Calculated properties

Calculations on Ta2SiGe3 (space group P3m1) with PET-MAD-S 1.6 (machine-learned potential) (remark: doubtful: it relaxed to a cell whose proportions differ from the given one's by over 8%; without LO-TO splitting) yield a highest Γ-point phonon frequency of 350 1/cm.
With PET-OMAD-S (machine-learned potential), we obtain for CdHgS2 (space group R3m) an average volume per atom of 25 Å3/atom.
With r2SCAN meta-GGA, we obtain for ordered In0.5Ga0.5P0.5Sb0.5 (space group #17) a ΔE_f of -0.3 eV per atom.
With r2SCAN+D3(BJ), we obtain for H2SO4 (space group C2/c) (at 1.5 GPa) a theoretical direct gap E_g,dir of 7.599 eV.